DFT results

compound & symmetry & case & theory & remark & result \\
\hline
zinc-blende gallium arsenide & - & Cl at an interstitial site, ground-state configuration along the migration path & GGA-PBEsol & the same calculation in r2SCAN missed its lab check & isotropic elastic dipole in charge state -1 with the Fermi level at the VBM (positive for lattice expansion) 10.8 eV \\
B1 zirconium nitride & - & substitutional Hf impurity at the Zr site & RPBE & not checked against measurements & diagonal component of the isotropic elastic dipole tensor, P_11 = P_22 = P_33 (positive for lattice expansion) -0.9 eV \\
diamond-cubic germanium & - & substitutional Tc dopant, charge-state-specific ground-state geometry & r2SCAN meta-GGA & - & isotropic elastic dipole in charge state -1 with the Fermi level at the VBM (positive for lattice expansion) -0.5 eV \\
MgO (magnesium oxide) & Fm-3m & Be at an interstitial site, ground-state configuration along the migration path & r2SCAN meta-GGA & not checked against measurements & isotropic elastic dipole in charge state +2 with the Fermi level at the VBM (positive for lattice expansion) 12.0 eV \\
face-centered cubic cobalt & - & substitutional Cd dopant & RPBE & this method missed its lab check & diagonal component of the isotropic elastic dipole tensor, P_11 = P_22 = P_33 (positive for lattice expansion) 10.6 eV \\
α-iron & - & substitutional Ga dopant & GGA-PBEsol & the same calculation in RPBE missed its lab check & diagonal component of the isotropic elastic dipole tensor, P_11 = P_22 = P_33 (positive for lattice expansion) 2.7 eV \\
zinc-blende gallium antimonide & F-43m & complex formed by a substitutional Be impurity at the Ga site and a substitutional Te impurity at the Sb site, charge-state-specific ground-state geometry & HSE06 hybrid DFT & not checked against measurements & elastic dipole P at charge 0, with P_ij = P δ_ij (positive for expansion of the host) -4.2 eV \\
cubic indium phosphide & F-43m & substitutional Re impurity at the In site, charge-state-specific ground-state geometry & r2SCAN meta-GGA & - & isotropic elastic dipole in charge state +2 with the Fermi level at the VBM (positive for lattice expansion) -2.9 eV \\